{"compound": "InSnRbBr4Cl2", "space_group": "No. 5", "system": "-2.4% (001) biaxial strain", "method": "r²SCAN", "cell volume per atom [Å3/atom]": 37}
{"compound": "PdAg intermetallic", "space_group": "No. 227", "method": "revTPSS", "remark": "doubtful: it includes the strain energy of another functional's geometry", "energy per atom referenced to the CuPt-type structure [meV per atom]": 1.27}
{"compound": "V3Mo5", "space_group": "P4/mmm", "system": "at 8 GPa", "method": "r²SCAN", "computed electronic band gap [eV]": 0.0}
{"compound": "ScNaSSe", "space_group": "No. 156", "method": "WC", "heat of formation [eV atom⁻¹]": -1.7}
{"compound": "Hf2Pt2ZnHg", "space_group": "C2/m", "method": "HSE06", "density of states N(E) averaged over approximately EF ± 0.2 eV [states/eV per atom]": 0.247, "isotropic shear modulus μ (Hill approximation) [GPa]": 67.51, "VRH Young's modulus [GPa]": 178.3, "isotropic Poisson ratio (VRH)": 0.321, "aggregate compressional wave velocity VP [km/s]": 4.050, "transverse elastic wave velocity in the polycrystal [km/s]": 2.081}
{"compound": "KLuTe2 (potassium lutetium telluride)", "space_group": "No. 166", "system": "same cell size and shape as KSmTe2", "method": "PBEsol", "average nearest-neighbor distance [Å]": 3.203, "mean bond length between the Lu site and its 6 nearest neighbours [Å]": 3.082}
{"compound": "In2Ga3P4As", "space_group": "Imm2", "method": "PBEsol", "average electron effective mass [m_e]": 0.07}
{"compound": "CsInO2", "space_group": "R-3m", "method": "PBEsol+D3", "C33 [GPa]": 171.3, "C44 [GPa]": 36.05, "isotropic Poisson ratio (VRH)": 0.284, "aggregate compressional wave velocity VP [km/s]": 4.778, "transverse elastic wave velocity in the polycrystal [km/s]": 2.624, "ΘD (elastic) [K]": 342.4}
{"compound": "LaZnGa", "space_group": "P63/mmc", "method": "r²SCAN", "wavenumber of the lowest-lying optical phonon at the Brillouin zone centre (negative if imaginary) [cm-1]": -112.6}
{"compound": "HfCdAg2S2Te2", "space_group": "No. 42", "method": "HISS", "computed electronic band gap [eV]": 1.7}
{"compound": "Ag2SiSe3", "space_group": "No. 14", "system": "uniaxial [010] strain of -3.6%", "method": "PBEsol", "total energy per atom referenced to zero strain [meV per atom]": 4.099, "uniaxial stress (tension positive) [GPa]": -1.574}
{"compound": "LiRbGeF6", "space_group": "No. 149", "method": "PBEsol+D3(BJ)", "average electron effective mass [m_e]": 0.77}
{"compound": "AgHfNbO5 (silver hafnium niobium oxide)", "space_group": "No. 15", "system": "same cell size and shape as AgHfVO5", "method": "PBEsol", "average nearest-neighbor distance [Å]": 1.919, "mean bond length between the Nb site and its 4 nearest neighbours [Å]": 1.831}
{"compound": "BaCu2Ga intermetallic", "space_group": "No. 166", "method": "r²SCAN", "lattice parameter a [Å]": 4.280, "unit-cell parameter c [Å]": 16.99, "calculated density [g cm⁻³]": 6.173, "average nearest-neighbor distance [Å]": 2.655}
{"compound": "HgIn4Bi4Se (mercury indium bismuth selenide)", "space_group": "No. 160", "method": "GAM", "heat of formation [eV atom⁻¹]": 0.0}
{"compound": "Nb4B2SnSe", "space_group": "No. 187", "method": "LDA", "density of states N(E) averaged over approximately EF ± 0.2 eV [states/eV per atom]": 0.390}